Simulation summary

We ran r²SCAN on a Mn-on-Ti substitution (Mn_{Ti}) (next to 8 Rh and 4 Ti) in AuRh2Ti3 (P4/mmm) (1 in every 12 substituted) and found that its electronic DOS in a window of about ±0.4 eV centered on the Fermi energy is 0.773 states/eV per atom, its spin polarisation in the vicinity of the Fermi level is 16.20 %, its M_tot per cell is 12.38 Bohr magnetons and its maximum site-projected spin moment is 4.060 Bohr magnetons.
We ran r2SCAN+rVV10 on a P-on-S substitution (P_{S}) (next to 3 In and 1 Mg) in In4MnMgS8 (R3m) (1 in every 16 substituted) (remark: not the ground state) and found that its computed maximum gap around the Fermi energy is 0.222 eV and its computed HOMO-LUMO gap is 0.000 eV.
We ran PET-OMat-S (machine-learned potential) on AlZnNi4Hf2 (P-3m1) and found that its bulk modulus is 154 GPa.
When neutral interstitial Ge (Ge_{i}) in IrCoLaGe2 (I-4m2) (pure-element reservoirs, 25-atom supercell) is calculated with N12 (remark: doubtful: it includes the strain energy of another functional's geometry), the defect formation enthalpy ΔHf is 2.3 eV.
We ran PBEsol on the (001) surface of Lu2Te3 (Fddd) (6.3 Å film) and found that its ionization potential is 4.7 eV.
We ran PET-OMat-S (machine-learned potential) on In4Bi5AgAu6 (Fmmm) and found that its highest zone-center phonon frequency of the computed cell is 115.7 1/cm.
We ran MVS on the (101) surface of GaPtSi (P4/nmm) (10.1 Å thick film) and found that its electron work function is 5.0 eV.
We ran SCAN on a neutral Al-on-Te antisite in Al2SnTe (I-42d) (32-atom cell) (remark: doubtful: the moment doesn't fit the electron count, so bands are partly filled on this k-mesh) and found that its M_tot per cell is 1.204 Bohr magnetons and its maximum site-projected spin moment is 0.065 Bohr magnetons.
We ran EV93 on the (001) surface of FeLaF6 (Fm-3m) (8.5 Å thick film) and found that its maximum site-projected spin moment is 4.183 Bohr magnetons.
We ran AM05 on a Sb-on-Sn substitution (Sb_{Sn}) in Sn2TlBr5 (Fmmm) (1 in every 8 substituted) (remark: doubtful: it includes the strain energy of another functional's geometry) and found that its substitution energy E_sub is 1.6 eV.
We ran r²SCAN on HfTiInN (P-3m1) and found that its electronic DOS in a window of about ±0.2 eV centered on the Fermi energy is 0.412 states/eV per atom.
When RhFe2Ti (F-43m) is calculated with PBEsol (remark: without LO-TO splitting), the highest optical phonon frequency at Γ is 256 1/cm.
When an In-on-Ga substitution (In_{Ga}) in Ga6RuSr2 (P-3) (1 in every 18 substituted) is calculated with PBEsol, the substitution energy E_sub is 0.3 eV.
We ran r²SCAN on the (010) surface of In2SnTeO8 (Cmmm) (10.5 Å film) and found that its ionization potential is 7.6 eV.
When Nb substituting for Ta in TaB (Cmcm) (7.14% Nb) is calculated with r²SCAN, the electronic DOS in a window of about ±0.4 eV centered on the Fermi energy is 0.201 states/eV per atom.
When the (10-11) surface of Ba2SeH2 (P-3m1) (17.3 Å thick film) is calculated with TPSS, the computed band gap is 2.2 eV.
We ran PBEsol on LaRb3Cl6 (C2/m) (remark: without LO-TO splitting) and found that its highest optical phonon frequency at Γ is 250 1/cm.
When Ag2CdGeTeS3 (P1) is calculated with r²SCAN, the electron band mass is 0.14 m_e.
When the (100) surface of Tl2MgSiTe4 (I-42m) (16.7 Å thick film) is calculated with r2SCAN+SOC, the computed band gap is 0.9 eV.
We ran PET-OMat-S (machine-learned potential) on the (110) surface of Zn2PtCo (Fm-3m) (8.3 Å thick film) and found that its γ_surf is 1.4 J m-2.
We ran PBEsol on a Si-on-As substitution (Si_{As}) in FeZr6As2 (P31m) (1 in every 6 substituted) and found that its substitution energy E_sub is 0.8 eV.
When the (001) surface of Al2MoO6 (P42/mnm) (12.9 Å film) is calculated with WC (remark: doubtful: it includes the strain energy of another functional's geometry), the γ_surf is 1.6 J m-2.
When In2ZnS4 (P-42m) is calculated with PBEsol, the harmonic mean of the directional hole effective masses is 0.411 m_e, the Voigt–Reuss–Hill shear modulus is 22.65 GPa, the polycrystalline Young's modulus (Hill) is 57.74 GPa, the C11 is 60.67 GPa, the C12 is 33.87 GPa and the C13 is 34.32 GPa.
We ran optPBE-vdW on a Mo-on-Ni substitution (Mo_{Ni}) in Ta2NiO6 (P42/mnm) (1 in every 4 substituted) and found that its computed HOMO-LUMO gap is 0.000 eV.